DFT results

WMoS2Se2 (space group Pm) was studied in optB88-vdW (remark: doubtful: it includes the strain energy of another functional's geometry), where its formation energy equals -0.8 eV per atom.
GeSi2O6 (space group C2) (+0.75% biaxial strain in the (001) plane) was studied in PBE0@PBE, where its calculated smallest direct gap equals 7.445 eV.
Pd2GeSi (space group Pmn21) (+1% biaxial strain in the (100) plane) was studied in PBEsol, where its density of states within about 0.2 eV of the Fermi level equals 0.261 states/eV per atom, its energy relative to the unstrained cell equals 0.370 meV/atom and its mean in-plane stress, positive in tension equals 0.656 GPa.
CdMgHg2STe3 (space group Pmm2) was studied in PBE, where its density equals 5.996 g/cm³ and its mean distance to the nearest neighbour equals 2.717 Å.
Within PET-MAD-S 1.6 (machine-learned potential), a two-dimensional (2D) nanosheet of TaMoTe4 (+1% biaxial strain in its plane) is found to have an energy relative to the unstrained cell of 2.053 meV/atom and a mean in-plane stress, positive in tension of 0.855 N/m.
Within PET-OMat-S (machine-learned potential), Ni6AuHg (space group P-6m2) (+2.25% biaxial strain in the (11-20) plane) is found to have a volume of 13 Å³ per atom.
Within LDA, KLaSn2O6 (space group P4/mmm) (+1.5% biaxial strain in the (110) plane) is found to have a volume of 13 Å³ per atom.
Within LDA, In2GaAlAs4 (space group P-4m2) is found to have a calculated band gap of 0.3 eV.
LaBiFe2O6 (space group R32) (-1.6% biaxial strain in the (0001) plane) was studied in PBEsol, where its strain normal to the (0001) plane equals 1.457 %.
Within LDA, Zn5S2SeTe2 (space group C2221) is found to have a formation energy of -0.6 eV per atom.
Within PBEsol, Ba2PbZrO6 (space group P4/mmm) (remark: doubtful) is found to have a hole mass (harmonic mean over directions) of 1.174 m_e.
Within PBEsol, Li6Pb5Al (space group P3m1) (remark: doubtful: it includes the strain energy of another functional's geometry) is found to have a formation energy of -0.2 eV per atom.